r2SCAN+rVV10 gives a Si atom (in C3H9O3Si; bonded to 3 C, and to O of the surface) of the adsorbed product of the step O-SiMe3* + O3 → O-SiMe2(CH2-OOOH)* (earlier: SiMe3(NMe2) binds at O-H and loses NMe2 as HNMe2) on α-cristobalite SiO2(101) with 4.9 single silanols per nm² (coverage 0.61 per nm²) (remark: the product may have lower forms) a min. Si-C bond distance of 1.85 Å, a d_max(Si–C) of 1.89 Å, an adsorbate–surface Si–O bond length of 1.65 Å and a perpendicular height above the outermost heavy atom of the adsorbate-free substrate of 1.2 Å.